| Formula | Case | Functional | Remark | Incorporation energy of ½F₂ into the O vacancy (initial charge 0, final charge +1, Fermi energy at the CBM, negative if exothermic) [eV] | Incorporation energy of ½F₂ into the O vacancy (initial charge +2, final charge +1, Fermi energy at the CBM, negative if exothermic) [eV] |
|---|---|---|---|---|---|
| F occupying the oxygen site in underdense a-InGaZnO₄ (ρ = 5.24 g cm⁻³) | O site, original bond lengths 1.83 Å (Ga), 1.98 Å (Zn), 2.05 Å (In) | r²SCAN | a learned potential made the glass; not checked against measurements; one site in one model | -4.06 | -4.63 |